* Ni2TiHfSi2 (R3m, #160), biaxial ε_∥ = -0.5%, (0001) plane: DFT-LDA calculated direct gap E_g,dir 1.025 eV
* PtCo2Mo (I4/mmm, #139): MACE-MPA-0 (machine-learned potential) G_H 134.2 GPa, E_VRH 345.4 GPa, c11 378.3 GPa, c12 210.5 GPa, c13 209.3 GPa, c33 421.9 GPa
* AlRuIn2O6 (R-3, #148): r2SCAN meta-GGA magnetic moment 0.10 μB/atom
* In2Ag2Cu4Ni (C2/m, #12): PET-OMat-S (machine-learned potential) minimum optical phonon frequency ω_min at the Γ point (imaginary modes negative) 56.14 cm^-1
* BiInCs2I6 (R-3, #148): TASK electron effective mass 0.23 mₑ
* ZnLaSi (P-6m2, #187): r2SCAN meta-GGA B_0 79 GPa
* RhCr (Pmma, #51): SCAN (remark: doubtful: it includes the strain energy of another functional's geometry) formation energy from the elements 0.04 eV atom⁻¹
* TiZrSi2Se2 (P4mm, #99): DFT (PBEsol) G_H 83.95 GPa, E_VRH 204.3 GPa, c11 239.9 GPa, c12 78.34 GPa, c13 79.20 GPa, c33 152.9 GPa
* V6N (P-31m, #162): SevenNet-l3i5 (machine-learned potential) (remark: without LO-TO splitting) highest optical phonon frequency at Γ 444 cm^-1
* Zn3CdS3Se (P3m1, #156): Stillinger-Weber (force field) (remark: without LO-TO splitting) highest optical phonon frequency at Γ 456 cm^-1
* AgTaO3 (Pm-3m), on the lattice of KTaO3: DFT (PBEsol) electron effective mass 0.32 mₑ
* V3WCo4Ge4 (Pm): N12 D(E) averaged from about 0.4 eV below to about 0.4 eV above E_F 0.891 states/eV per atom